First-principles data

We ran DFT-r2SCAN on a (0001)-oriented β-Sn3N4 surface (space group P63/m, hexagonal) (6.9 Å thick layer) and found that its E_vac − E_CBM is 5.0 eV.